Calculated properties

Cr2MnC2 (Cmcm)
functional: r2SCAN
shear modulus: 134 GPa
Young's modulus: 335 GPa

ScInTe2(10-14) surface (R-3m)
functional: r2SCAN
workfunction: 3.58 eV